DFT results

Crystal & Space group & System & Method & Remark & Result \\
\hline
tetragonal VPd$_2$Au & P4/mmm & - & rev-vdW-DF2 & - & formation enthalpy -0.21 eV per atom \\
orthorhombic GaAl$_2$P$_3$ & Imm2 & +2% (001) biaxial strain & RS-DDH & - & calculated E$_g$ 1.99 eV \\
monoclinic BaSrCa$_4$P$_4$ & C2/m & - & DFT-PBEsol & - & transverse sound velocity v$_t$ of the polycrystalline aggregate 2.821 km s⁻¹; Debye characteristic temperature from elastic data 305.0 K \\
rhombohedral Sr$_2$TeBr$_2$ & R-3m & uniaxially strained by +0.75% along [0001] & r²SCAN+D3(BJ) & - & volume 37.1 A^3/atom \\
tetragonal Ti$_2$WIn & P4/mmm & uniaxially strained by +2% along [110] & DFT-HSE06 & - & lowest optical phonon frequency at Γ (imaginary shown as negative) 114.9 1/cm \\
V4GePN2 & P-6m2 & - & r²SCAN-L & - & formation enthalpy -0.85 eV per atom \\
monoclinic CsKAg$_2$O$_4$ & C2 & - & DFT-r2SCAN & without LO-TO splitting & highest optical phonon frequency at Γ 594 1/cm \\
trigonal BaCaCu$_2$P$_2$ & P-3m1 & - & DFT-r2SCAN & - & formation enthalpy -0.94 eV per atom \\
tetragonal MgZn$_2$O$_3$ & I4/mmm & - & DFT-PBEsol & - & lowest optical phonon frequency at Γ (imaginary shown as negative) 124.2 1/cm; mean phonon thermal conductivity κ$_{ph}$ at a temperature of 300 K 12.52 W/(m K); lattice contribution to the thermal conductivity normal to the c axis at 300 K 13.69 W/(m K); isotopically pure lattice thermal conductivity κ$_{pure}$ at 300 K, averaged over x, y and z 12.70 W/(m K) \\
orthorhombic ScTaN$_2$O & Pmc2$_1$ & - & DFT-PBEsol & - & directionally averaged hole effective mass (harmonic mean) 0.660 m_e \\
K2AcLuSe4 & P2/m & - & DFT-r2SCAN & doubtful & m$_e$* 0.52 m_e \\
tetragonal Li$_2$InGaSe$_4$ & I-4 & - & SOGGA11 & - & directionally averaged hole effective mass (harmonic mean) 0.646 m_e \\
monoclinic ZnAsS$_3$ & C2/m & +1.5% (001) biaxial strain & rVV10 & - & ΔE vs. the undeformed cell 3.826 meV/atom; mean in-plane normal stress in the tension-positive convention 1.843 GPa \\
chalcopyrite ZnSnP$_2$ & - & +1.6% [001] uniaxial strain, lateral dimensions fixed & DFT (LDA) & without LO-TO splitting & highest optical phonon frequency at Γ 353 1/cm \\
trigonal InGaPSb & P3m1 & +6.75% [0001]/[1-100] shear strain & DFT-r2SCAN & - & ΔE vs. the undeformed cell 10.01 meV/atom; shear stress component 1.728 GPa \\
rhombohedral MgSnCl$_6$ & R-3 & - & DFT-PBEsol & - & formation enthalpy -1.29 eV per atom \\
rhombohedral La$_2$PtAu & R-3m & - & OFR2 & - & density of states within about 0.2 eV of the Fermi energy 0.613 states/eV per atom; average v$_F$ 4.749 10⁵ m/s \\
tetragonal WGe$_2$ & I4/mmm & uniaxially strained by +1% along [110] & BLYP & - & density of states within about 0.2 eV of the Fermi energy 0.344 states/eV per atom; average v$_F$ 4.179 10⁵ m/s; ΔE vs. the undeformed cell 1.477 meV/atom; σ (uniaxial, tension positive) 2.756 GPa \\
IrNiCuAl3 & P4mm & - & DFT-PBEsol & - & volume 12.7 A^3/atom \\
rhombohedral YNiAuZn & R3m & biaxially strained by +2.25% in the (0001) plane, cell otherwise fixed & SevenNet-l3i5 (machine-learned potential) & - & lowest optical phonon frequency at Γ (imaginary shown as negative) 88.93 1/cm \\
orthorhombic ZrBiSe & Immm & - & DFT-HSE06 & - & calculated E$_g$ 0.00 eV \\
hexagonal FeGa$_2$Si & P6$_3$/mmc & - & DFT-r2SCAN & - & volume 13.5 A^3/atom \\
monoclinic HfMo$_2$TiN$_2$ & Pm & in the unit cell of HfZr$_2$TiN$_2$ & DFT-r2SCAN & doubtful & λ 1.151; electron mean free path at 300 K 1.249 nm \\
cubic Rb$_2$SrOsO$_6$ & Fm-3m & - & DFT-r2SCAN & without LO-TO splitting & highest optical phonon frequency at Γ 839 1/cm \\